{"formula": "(010) Bi3SbSe6 surface", "sg": "P21/m", "case": "film thickness 6.1 Å", "xc": "N12", "remark": "doubtful: the cells may differ in a second way, such as a distortion that only some of them made, so their differences needn't come from the stated change", "theoretical Eg (direct) [eV]": 1.108}
{"formula": "YHBrI", "sg": "P63mc", "case": "sheet, 3 layers", "xc": "rVV10", "theoretical Eg (direct) [eV]": 2.914}